Formula  Symmetry  Case  Functional  Remark  Electron band mass [m_0]
Y$_2$HfTiO$_7$  Cm  +1% biaxial strain in the (100) plane, other dimensions held  PBEsol  doubtful: the k-points may have missed a band edge, or a crossing of bands  4.36
SnSi$_4$Ge$_5$  I-4  +2% uniaxial strain along [100]  AM05  -  0.27
CdHgZn$_2$S$_4$  P3m1  -  optB88-vdW+U  -  0.11
ScGaGeSiO7  P1  -3% biaxial strain in the (001) plane  r²SCAN+D3(BJ)-ATM  -  0.49
Sr$_3$Ga$_2$O$_5$Cl$_2$  I4/mmm  -  r²SCAN+D3(BJ)  -  0.35
NaBiS2  R-3m  +1.6% biaxial strain in the (0001) plane, other dimensions held  PBE  -  0.25
PbSiBr$_6$  C2  -  PBE+D3(BJ)  doubtful  1.51
GaB$_3$N$_2$P$_2$  P3m1  -  rev-vdW-DF2  -  0.35
W3MoSe4Te3S  Pm  +3.38% shear strain between [100] and [010]  LDA  doubtful  0.44
InSbS$_3$  C2/m  -  LDA  -  0.32
Sn$_3$GeSi$_2$N$_8$  Pm  -3.6% biaxial strain in the (001) plane, other dimensions held  PBEsol  -  0.25
InGaAl4N6 (indium gallium aluminum nitride)  Cm, monoclinic  ε_biax = +1.6% in the (100) plane, all other strains zero  PBEsol  -  0.24
In$_4$GeO$_8$  C2/m  -  PBEsol  -  0.20
Rb$_2$ScAgBr$_6$  Fm-3m  +4.5% biaxial strain in the (111) plane  PBE  -  0.54
Al$_2$ScN$_3$  P3m1  +4.5% uniaxial strain along [1-100]  vdW-DF2  -  0.77
chalcopyrite ZnSnP2  I-42d  -  PBEsol  -  0.07
CsLuS$_2$O$_8$  C2/m  -  PBE+D3(BJ)  -  0.73
LiZnSb  P6$_3$mc  -1.2% uniaxial strain along [010]  AM05+U  -  0.31
InGa$_2$Al$_2$Sb$_5$  R3m  -  r2SCAN  doubtful: the gap is so narrow that the bands may be inverted  0.04
Cs$_3$RbPt$_2$Cl$_{12}$  P-4m2  +4.5% shear strain between [001] and [100]  PBEsol  doubtful  0.99
Pb$_2$ZrTiO$_6$  R3m  +0.5% biaxial strain in the (0001) plane  LDA  doubtful  1.38
Pb2GaNbO6  P4/mmm  +0.5% biaxial strain in the (100) plane  PBE  -  0.41
CdV$_2$O$_6$  C2/m  -  PBE  -  3.73
Ta$_2$S$_5$  Pmmn  -  PBEsol  -  0.77
Ga$_4$ScAlN$_6$  Cm  -3.6% uniaxial strain along [001], other dimensions held  PBE  -  0.23
YScTa2O8  P2  -0.8% biaxial strain in the (001) plane  PBE  doubtful  1.70
Au$_3$VSe$_3$S  R3m  -  PBE  doubtful  1.60
Ba$_2$SrTi$_3$O$_9$  Amm2  -  PBEsol  -  0.64
Ba$_2$ZrTiO$_6$  P4/mmm  -2.25% biaxial strain in the (001) plane  optB88-vdW  -  0.63
ZnHgI$_4$  P-4m2  -  vdW-DF2  -  0.25
NaMg$_4$LaSb$_4$  P2/m  -  BLYP+D3  -  0.34
delafossite CuInO$_2$  -  +1% biaxial strain in the (10-10) plane, other dimensions held  PBEsol  doubtful: the gap is so narrow that the bands may be inverted  0.48